According to transition-state theory on r²SCAN+rVV10, the ligand transfer F* + HI → I* + HF, which hands I to a top In atom (originally bonded to 6 F) on (01-12)-oriented InF3 surface (cell area 1.17 nm²) (remark: this method missed its lab check on barriers) has a log10 of the rate constant of crossing the barrier in s⁻¹ (from the adsorbed state, 150 °C) of 10.6, a log10 of the rate constant of crossing the barrier in s⁻¹ (from the adsorbed state, 250 °C) of 11.1 and a log10 of the rate constant of crossing the barrier in s⁻¹ (from the adsorbed state, 350 °C) of 11.4. At the harmonic transition-state theory on RPBE//rev-vdW-DF2 level, dissociation of adsorbed Ti(CH3)Cl3 into adsorbed TiCl3 and CH3 on the Si-terminated (111) surface of C54 TiSi2 carrying 10.3 Cl atoms per nm² (A = 1.36 nm²) (remark: the surface itself rearranges; the layer rearranges into a lower form than its reference; it may split as it lands; the layer has a lower arrangement that the search missed; counts from the reactant's rearranged layer; may include a further rebuilding of the surface; may be too fast, as any rise to the separated fragments isn't counted; the reactant is unbound in this method, so this means little) shows a log10 of the forward rate constant in s⁻¹ (200 °C) of -2.1, a log10 of the forward rate constant in s⁻¹ (300 °C) of 0.3 and a log10 of the forward rate constant in s⁻¹ (400 °C) of 2.0. According to r²SCAN+rVV10, the reaction CH4(g) + H* → CH3* + H2(g) (exchange with a surface group; the two bonds swap partners) at a surface C atom on (000-1)-oriented 4H-SiC with its surface capped by H atoms (simulation cell of area 0.98 nm²) has a zero-point correction to the adsorption energy before reaction of 0.01 eV and a zero-point correction to the reaction energy (from the separated reactants to the separated products) of -0.18 eV. At the ωB97X-D3(BJ) level, the gas-phase reaction MoH2Cp2 + Si(OOH)(OSiH3)3 → MoH(OOSi(OSiH3)3)Cp2 + H2 (second reactant: a molecular model of a hydroperoxide; surface modeled: silica) shows a reaction entropy at 298 K and 1 bar of -94.5 J/(mol K) and a zero-point contribution to the reaction enthalpy of -16.7 kJ/mol. According to DFT-PBEsol, diffusion of the interstitial B along the (114)[1-10] symmetric tilt grain boundary in C11b WSi2 (remark: not checked against measurements) has a segregation energy from the same defect in bulk WSi2 (negative if bound) of -1.87 eV. At the harmonic transition-state theory on r²SCAN+rVV10//rev-vdW-DF2 level, the conversion of (acac)Al(N(CH3)2)2* to (acac)Al(N(CH3)2)* plus N(CH3)2* on RuAl(110) terminated by both Al and Ru atoms (acac: acetylacetonate) (remark: the same calculation in rev-vdW-DF2 missed its lab check on barriers; the slab's lower magnetic state isn't used) shows a log10 of the forward rate constant in s⁻¹ (200 °C) of 3.1, a log10 of the forward rate constant in s⁻¹ (300 °C) of 4.9, a log10 of the forward rate constant in s⁻¹ (400 °C) of 6.2, a log10 of the backward rate constant in s⁻¹ (300 °C, per site at unit coverages) of 4.5 and a log10 of the reaction probability per collision from the gas (300 °C) of 0.0. At the ωB97M-V/SMD//B3LYP-D4 level, the second transition state in the aqueous cleavage of the Ge-Ge bond of GeH-Ge at a corner of a ten-atom cage cut from germanium and capped with H, as on a (111) face (a cluster model of germanium) by OH⁻ (3 further explicit waters, etchant at 1 mol/L, direct path with no adduct; at this point: H transfer) shows an intrinsic atomic orbital charge on the central Ge of 0.58 e and an intrinsic atomic orbital charge on the leaving Ge of -0.07 e. At the HSE06 ΔSCF on r²SCAN+rVV10 geometries level, a Cl atom (bonded to Si; one of 6 alike) of intact adsorbed Si2Cl6 on Si(100)-(2×1) slab with one NH2 at the same end of every dimer in a row and one H at the opposite end (coverage 0.85 × 10¹⁴ cm⁻²) (remark: not checked against measurements) shows a core-level Cl 2p3/2 binding-energy shift (relative to Cl bonded to Si in gaseous Si2Cl6) of -2.96 eV. According to r²SCAN+rVV10, a single Cu adatom at a close-packed step of Nb(110) (remark: this method missed its lab check on metal adatoms; the slab's magnetism may be an artefact) has an adsorption energy at the step's foot, from the free atom (negative if bound) of -4.265 eV. At the r²SCAN+rVV10 level, the reaction OH(surface) + HBr(g) → Br(surface) + H2O(g) on hydroxylated m-ZrO2(001) [7.5 bridging OH nm⁻², 3.7 OH nm⁻² → Br] (cell area 1.07 nm²) (remark: not checked against measurements) shows a mean reaction energy (from zero up to this coverage) of -0.03 eV and a mean reaction energy (from 1.9 per nm² up to this coverage) of -0.02 eV. At the B3LYP-D4/C-PCM level, the first transition structure for hydrolytic Si–N bond scission aided by NH3 in Si(NH2)(OH)2-N(SiH3)2 (a molecular model of silicon nitride) in aqueous medium (3 further explicit waters, etchant at 1 mol/L, associative path; at this point: Si-O forms and H transfer) shows a Si-N distance (bond to the leaving group) of 1.765 Å, a magnitude of the imaginary frequency of 782 cm-1, a Si-O distance (forming bond) of 1.899 Å and an angle between the forming bond and the bond to the leaving group of 88 degrees. At the ωB97M-V//r²SCAN+rVV10 level, the ligand transfer F* + SnCl2 → Cl* + SnFCl, which hands Cl to a top Li atom (originally bonded to 5 F) on (100)-oriented LiF surface (cell area 1.18 nm²) (remark: r2SCAN+rVV10 missed its lab check on barriers; no saddle was found; the product has a lower form) shows an activation barrier (from the adsorbed state) of 3.15 eV.